Calculated properties

FePd<sub>2</sub> (I4/mmm) was studied in r²SCAN, where its area-weighted mean surface energy from the Wulff construction equals 1.66 J/m2, its flatness of the minimum-surface-energy crystal shape equals 1.2, its Wulff shape elongation equals 1, its sphericity Ψ of the equilibrium particle shape equals 0.94 and its formation energy of a 5-nanometer particle equals 0.025 eV/atom.

OZr<sub>3</sub> (R-3) was studied in r²SCAN, where its area-weighted mean surface energy from the Wulff construction equals 1.81 J/m2, its largest {hkl} Wulff area fraction equals 34 %, its flatness of the minimum-surface-energy crystal shape equals 1.13, its Wulff shape elongation equals 1, its sphericity Ψ of the equilibrium particle shape equals 0.95 and its formation energy of a 5-nanometer particle equals -1.239 eV/atom.

Within r²SCAN, Cu<sub>4</sub>LiSn (F-43m) (face: (1 0 0)) is found to have an area-weighted mean surface energy from the Wulff construction of 1.22 J/m2, a flatness of the minimum-surface-energy crystal shape of 1, a Wulff shape elongation of 1, a sphericity Ψ of the equilibrium particle shape of 0.97, a formation energy of a 5-nanometer particle of 0.034 eV/atom and a relative area of the {100} form in the equilibrium morphology of 27 %.

BaBeN<sub>6</sub>Sr<sub>4</sub>TiZn (P4/nmm) was studied in r²SCAN, where its area-weighted mean surface energy from the Wulff construction equals 0.60 J/m2, its largest {hkl} Wulff area fraction equals 49 %, its flatness of the minimum-surface-energy crystal shape equals 1.97, its Wulff shape elongation equals 1 and its formation energy of a 5-nanometer particle equals -0.935 eV/atom.

Sc<sub>2</sub>Te<sub>4</sub>Zr (P2<sub>1</sub>/m) was studied in r²SCAN+rVV10, where its area-weighted mean surface energy from the Wulff construction equals 0.62 J/m2, its largest {hkl} Wulff area fraction equals 21 %, its flatness of the minimum-surface-energy crystal shape equals 1.4, its Wulff shape elongation equals 1, its sphericity Ψ of the equilibrium particle shape equals 0.92 and its formation energy of a 5-nanometer particle equals -1.168 eV/atom.

Within r²SCAN+rVV10, NaSr4Ni4PtCu2 (P-3m1) is found to have an area-weighted mean surface energy from the Wulff construction of 0.57 J/m2, a largest {hkl} Wulff area fraction of 59 %, a flatness of the minimum-surface-energy crystal shape of 2.93, a Wulff shape elongation of 1, a sphericity Ψ of the equilibrium particle shape of 0.76 and a formation energy of a 5-nanometer particle of 0.036 eV/atom.

Within r²SCAN, CsAgUTeS2 (Cmcm) is found to have an area-weighted mean surface energy from the Wulff construction of 0.30 J/m2, a largest {hkl} Wulff area fraction of 36 %, a flatness of the minimum-surface-energy crystal shape of 1.59, a Wulff shape elongation of 1.01 and a formation energy of a 5-nanometer particle of -1.192 eV/atom.

Within r²SCAN, CuNi<sub>17</sub>Se<sub>3</sub>Sn<sub>4</sub>Te (P4mm) is found to have an area-weighted mean surface energy from the Wulff construction of 0.65 J/m2, a largest {hkl} Wulff area fraction of 69 %, a flatness of the minimum-surface-energy crystal shape of 4.28, a Wulff shape elongation of 1, a sphericity Ψ of the equilibrium particle shape of 0.65 and a formation energy of a 5-nanometer particle of -0.065 eV/atom.

Within r²SCAN, LiO<sub>6</sub>RuTe (P-31c) (face: (0 0 1)) is found to have an area-weighted mean surface energy from the Wulff construction of 0.46 J/m2, a largest {hkl} Wulff area fraction of 50 %, a flatness of the minimum-surface-energy crystal shape of 3.18, a Wulff shape elongation of 1, a sphericity Ψ of the equilibrium particle shape of 0.76 and a formation energy of a 5-nanometer particle of -1.196 eV/atom.

Within r²SCAN, CaHg<sub>2</sub>O<sub>2</sub> (C2/c) is found to have an area-weighted mean surface energy from the Wulff construction of 0.50 J/m2, a largest {hkl} Wulff area fraction of 32 %, a flatness of the minimum-surface-energy crystal shape of 1.06, a Wulff shape elongation of 3.36 and a formation energy of a 5-nanometer particle of -1.415 eV/atom.

C<sub>2</sub>Hf<sub>3</sub>Zn<sub>2</sub> (R-3m) was studied in r²SCAN, where its area-weighted mean surface energy from the Wulff construction equals 1.54 J/m2, its largest {hkl} Wulff area fraction equals 42 %, its flatness of the minimum-surface-energy crystal shape equals 1.29, its Wulff shape elongation equals 1, its sphericity Ψ of the equilibrium particle shape equals 0.86 and its formation energy of a 5-nanometer particle equals -0.479 eV/atom.

C<sub>3</sub>Hf<sub>4</sub>O (Pm-3m) (face: (5 1 1)) was studied in r²SCAN, where its area-weighted mean surface energy from the Wulff construction equals 1.70 J/m2, its largest {hkl} Wulff area fraction equals 100 %, its flatness of the minimum-surface-energy crystal shape equals 1, its Wulff shape elongation equals 1, its sphericity Ψ of the equilibrium particle shape equals 0.81 and its formation energy of a 5-nanometer particle equals -1.308 eV/atom.

Within r²SCAN, Bi<sub>3</sub>SiZr<sub>5</sub> (P6<sub>3</sub>/mcm) is found to have an area-weighted mean surface energy from the Wulff construction of 1.05 J/m2, a largest {hkl} Wulff area fraction of 53 %, a flatness of the minimum-surface-energy crystal shape of 1, a Wulff shape elongation of 1.11, a sphericity Ψ of the equilibrium particle shape of 0.93 and a formation energy of a 5-nanometer particle of -0.420 eV/atom.

KRu<sub>2</sub>S<sub>2</sub> (I4/mmm) (face: (0 0 1)) was studied in r²SCAN, where its area-weighted mean surface energy from the Wulff construction equals 0.64 J/m2, its largest {hkl} Wulff area fraction equals 39 %, its flatness of the minimum-surface-energy crystal shape equals 2, its Wulff shape elongation equals 1, its sphericity Ψ of the equilibrium particle shape equals 0.87 and its formation energy of a 5-nanometer particle equals -0.574 eV/atom.

Within r²SCAN, GeMoO5 (P4/n) is found to have an area-weighted mean surface energy from the Wulff construction of 0.43 J/m2, a largest {hkl} Wulff area fraction of 53 %, a flatness of the minimum-surface-energy crystal shape of 4.19, a Wulff shape elongation of 1, a sphericity Ψ of the equilibrium particle shape of 0.68 and a formation energy of a 5-nanometer particle of -1.847 eV/atom.

Ge<sub>6</sub>Pd<sub>20</sub>Y<sub>3</sub> (Fm-3m) (face: (3 1 0)) was studied in r²SCAN, where its area-weighted mean surface energy from the Wulff construction equals 1.26 J/m2, its flatness of the minimum-surface-energy crystal shape equals 1, its Wulff shape elongation equals 1, its sphericity Ψ of the equilibrium particle shape equals 0.92 and its formation energy of a 5-nanometer particle equals -0.509 eV/atom.